{"formula": "C on Si's site with added H near the interface of nitrided SiO2 on the polar faces of 4H-SiC", "case": "0.7 Å into the 4H-SiC from interface 1, the Si face, (0001), of 4H-SiC against nitrided SiO2", "xc": "TASK", "remark": "one site in one model; one charge is only metastable; the passivant doesn't stay bonded at the defect; its depth differs with its charge; the same calculation in HSE06 missed its lab check", "thermodynamic transition level ε(+2/+1) relative to the 4H-SiC valence band maximum [eV]": -2.01}
{"formula": "monoclinic HfO2", "sg": "P2_1/c", "case": "pair made of a substitutional S impurity at the O site and a substitutional Lu impurity at the Hf site (S_O–Lu_Hf), charge +1, on the O site with 3 Hf at 2.04 to 2.14 Å, atom: S with 1 O at 1.72 Å, 3 Hf at 2.51 to 2.67 Å and 1 Lu at 2.69 Å, part of the defect", "xc": "DFT (r2SCAN)", "net Bader charge on S in the ground state [e]": -0.15}
{"formula": "Al7BN8", "sg": "Cm", "case": "substitutional Au impurity at the B site (Au_B), an ordered alloy", "xc": "r2SCAN with HSE06 band edges", "remark": "a charge may not be stable", "most positive thermodynamically stable charge state [e]": 2}
{"formula": "monoclinic ZrO2", "sg": "P2_1/c", "case": "substitutional Ir impurity at the Zr site (Ir_Zr), charge -2, spin 1/2, about C1 symmetry, nucleus: Zr with 7 O at 2.06 to 2.29 Å and 1 Ir at 2.83 Å, 2.83 Å from the atom with the most spin", "xc": "r2SCAN on HSE06 geometries", "remark": "this charge is never the stable one", "site spin magnetisation (Voronoi-cell integration) [electrons]": -0.006}